formula & space group & case & method & remark & result \\
\hline
Y2NBi(100) surface & P4/nmm & 11.3 Å thick layer & r2SCAN & - & vacuum work function 3.26 eV \\
Hf2ZrTi5N8 & R3m & N-site C (C_{N}) (site 2 of 8), 12.5% C substitution & vdW-DF2 & - & near-Fermi-level density of states (DOS, window half-width ≈ 0.4 eV) 0.386 states/eV per atom \\
BaSrCaPbSe4 & P2/m & - & HSE06 & doubtful & electron effective mass m* 0.44 m_0 \\
Ta3Ru4Al & P4/mmm & Al-site Zn (Zn_{Al}), on 1 of 4 sublattice sites & HISS & - & near-Fermi-level density of states (DOS, window half-width ≈ 0.4 eV) 0.349 states/eV per atom \\
TaAl & P63/mmc & - & PET-MAD-S 1.6 (machine-learned potential) & - & V/N 16.7 A^3/atom \\
YLuCl2F4 & I4/mmm & - & PBEsol & doubtful & hole effective mass (harmonic mean over directions) 2.200 m_0 \\
Tl2CuNiF6 & P4/mmm & Pb substituting for Tl, 1 in 6 & r2SCAN & not the ground state & near-Fermi-level density of states (DOS, window half-width ≈ 0.4 eV) 0.079 states/eV per atom; degree of spin polarisation around EF -99.36 %; net spin magnetization integrated over the cell 8 Bohr magnetons; largest single-site spin moment (m_max) 1.762 Bohr magnetons \\
Nb5Ni & - & (010) film, about 13 Å thick ({110} on the underlying cubic axes) & optB88-vdW & - & near-Fermi-level density of states (DOS, window half-width ≈ 0.2 eV) 1.164 states/eV per atom \\